Simulation summary

Within DD-r²SCANH, orthorhombic Mg4TiN4 (Cmcm, orthorhombic) is found to have an excess of the smallest direct bandgap over the fundamental bandgap at the DD-r2SCANH level of 0.02 eV. monoclinic LiBi3Si2O9 (P2_1/c, monoclinic) was studied in DD-r²SCANH with spin-orbit coupling, where its excess of the smallest direct bandgap over the fundamental bandgap at the DD-r2SCANH level equals 0.10 eV.